Calculated properties

Crystal  System  Theory  Remark  Work function of the uncoated surface [eV]
unmodified copper (111)  ordered monolayer of the thiol C6HF5S (R-SH → RS* + ½ H2, R = pentafluorophenyl), molecular coverage 2.6 nm⁻², 1 per periodic cell  optB88-vdW on rev-vdW-DF2 geometries  not checked against measurements; noisy by about 0.05 eV  5.08
unmodified gold (111)  ordered monolayer of the thiol C2H6S (R-SH → RS* + ½ H2, R = ethyl), molecular coverage 4.58 nm⁻², 1 per periodic cell  optB88-vdW on rev-vdW-DF2 geometries  not checked against measurements; noisy by about 0.05 eV; without the herringbone reconstruction  5.46
unmodified molybdenum (110)  ordered monolayer of the phosphonic acid C6H7O3P (R-PO(OH)2 → RPO3* + H2, R = phenyl), molecular coverage 4.09 nm⁻², 2 per periodic cell  optB88-vdW on rev-vdW-DF2 geometries  not checked against measurements; noisy by about 0.05 eV  4.85